First-principles data

Within PBEsol, LuY4Sb5 in I4/m is found to have a formation energy of -1.2 eV/atom.